DFT results

When the reaction MoH2Cp2* → MoHCp2* + H* on Mo(110) precovered with 1.1 (Cp) per nm² (1.75 nm² cell) is calculated with RPBE//rev-vdW-DF2 (remark: the barrier may be far too high, as the path may not begin at the reactant's lowest pose; only an estimate, as no saddle converged; the clean surface's value is doubtful), the transition-state destabilisation relative to the clean surface, both energies referenced to the gas (positive = less stable) is 0.38 eV.